Calculated properties

At the r2SCAN level, PdInSb4 [P4/mmm] shows an average DOS within approximately ±0.2 eV of the Fermi level of 0.442 states/eV per atom. At the r2SCAN+D3(BJ) level, TiBr2I2 [Cmmm] (+3.6% shear strain between [001] and [100]) (remark: doubtful) shows an average electron effective mass of 0.59 m0.